formula  space group  theory  elastic modulus c11 [GPa]  elastic modulus c12 [GPa]  elastic modulus c13 [GPa]  elastic modulus c22 [GPa]  elastic modulus c23 [GPa]  elastic modulus c33 [GPa]
TiZn2Al5  C2/m  r²SCAN  177  34.3  52.8  160  56.8  157